First-principles data

[PBEsol, Reuss's bound at 300 K] La3Si6N11 (P4bm): Reuss bulk modulus at 300 K by PBEsol = 150.1 GPa
[PBEsol, Reuss's bound at 300 K] cubic Sc3TiCo4 (Im-3m, #229): Reuss bulk modulus at 300 K by PBEsol = 133.1 GPa
[PBEsol, Reuss's bound at 300 K] cubic Co4Zn9 (I-43m, #217): Reuss bulk modulus at 300 K by PBEsol = 114.5 GPa